r2SCAN+rVV10//rev-vdW-DF2 predicts that the elementary step CCCHCHO* + O* → CCCHCO* + OH* on Ir(100) (remark: the same calculation in rev-vdW-DF2 missed its lab check) has an activation barrier from the separately adsorbed reactants of 1.40 eV.
r2SCAN+rVV10//rev-vdW-DF2 predicts that the surface reaction Rh(acetylacetonate)* + O* → Rh(CH3C(O)CHC(CH2)O)* + OH* on Rh(100) (acac: acetylacetonate) (remark: the same calculation in rev-vdW-DF2 missed its lab check) has an activation barrier from the separately adsorbed reactants of 1.18 eV.
optB88-vdW//rev-vdW-DF2 predicts that the conversion of adsorbed AlCl3 and adsorbed NiCl2 into adsorbed AlCl4 and adsorbed NiCl on Al-terminated NiAl(100) (remark: the same calculation in rev-vdW-DF2 missed its lab check; close to its periodic image, so may depend on the cell's size) has an activation barrier from the separately adsorbed reactants of 0.78 eV.
rev-vdW-DF2 predicts that the reaction Mo(CH2CHCH2)Cp(CO)2* + H* → MoCp(CO)2* + CH3CHCH2* on Mo(321) precovered with 10.8 H per nm² (1.67 nm² cell) (remark: this method missed its lab check on clean surfaces' barriers; an adsorbate's ring lies on the surface, and has nearly left its metal; the barrier may be too low, as DFT didn't follow the whole path) has an activation barrier from the separately adsorbed reactants of 0.93 eV.
r2SCAN+rVV10//rev-vdW-DF2 gives the reaction Ru(C2H5)Cp(CO)2* + O* → Ru(cyclo[CCHCHCHCH])(C2H5)(CO)2* + OH* on Ru(10-15) precovered with 5.9 O per nm² (1.69 nm² cell) (remark: the same calculation in rev-vdW-DF2 missed its lab check on clean surfaces' barriers; the layer rearranges into a higher form than its reference, and a lower one may exist; the barrier may be far too high, as the path may not begin at the reactant's lowest pose; the search may have missed a lower arrangement of the layer) an activation barrier from the separately adsorbed reactants of 2.00 eV.
r2SCAN+rVV10//rev-vdW-DF2 predicts that RuF5* + Al* → RuF4* + AlF* on the Al/Ru-terminated RuAl(110) surface (remark: the same calculation in rev-vdW-DF2 missed its lab check; the slab's lower magnetic state isn't used) has an activation barrier from the separately adsorbed reactants of 0.05 eV.